formula	space group	system	theory	onset of strong absorption (10 per μm) [eV]	reflectance at 589 nm [%]	refractive index at 589 nm	extinction coefficient at 589 nm	refractive index at 193 nm	extinction coefficient at 193 nm	experimental value
KBi2NbO6	R3	-	DD-PBE0	4.481	15.25	2.281	0.000	2.501	1.455	-
orthorhombic calcium zirconate	Pnma	-1.6% strain applied along the [010] axis	CAM-B3LYP	9.157	8.282	1.808	0.000	1.980	0.000	unstrained CaZrO3 (orthorhombic perovskite, Pnma): refractive index 2.05 (at 589 nm, least principal value)